Co5PdCu2 [No. 160]
functional: r2SCAN
net spin moment: 1.18 Bohr magnetons per atom